Simulation summary

| Compound | Symmetry | Method | Remark | Computed band gap [eV] |
|---|---|---|---|---|
| PrBO3 | Pnma, orthorhombic | HSE06 | 4f levels left out | 6.3 |